* aqueous cleavage of the Si-O bond of SiF3-OAl(OH)3⁻ (a cluster model of a silicate of Al) by water, microsolvated by 3 additional waters, in pure water, associative channel: ωB97M-V/SMD//B3LYP-D4 (remark: this method missed its lab check; includes the metal's uptake of water; the metal may hold too few waters; forms with a further bridge, which can be much lower, were left out) electronic energy of the post-reactive complex measured from the reactants at infinite separation -50.2 kJ/mol
* acidic Si–N hydrolysis (cluster: SiF3-NHCH3, model for: SiCN, etchant: aq. H3O⁺), 3 additional explicit water molecules, 1 M etchant, associative mechanism: ωB97M-V/SMD//B3LYP-D4 (remark: this method missed its lab check; probably too high, as the hydronium must stay beside the bond) electronic energy of the post-reactive complex measured from the reactants at infinite separation -150.8 kJ/mol
* aqueous-phase scission of the indium–phosphorus bond in In(OH)2(H2O)-PH2 (a molecular model for InP) by HF, 1 M etchant, 4 more waters treated explicitly, bond from the metal to the incoming group forms first: ωB97M-V/SMD//B3LYP-D4 (remark: this method missed its lab check; includes the metal's uptake of water; the metal may hold too few waters) electronic energy of the post-reactive complex measured from the reactants at infinite separation -72.1 kJ/mol
* the aqueous cleavage of the In-P bond of In(OH)2(H2O)-PH2 (a cluster model of InP) by water, 2 further explicit waters, in pure water, hydrolysis: ωB97M-V/SMD//B3LYP-D4 (remark: this method missed its lab check; includes the metal's uptake of water; the metal may hold too few waters) electronic energy of the post-reactive complex measured from the reactants at infinite separation -16.6 kJ/mol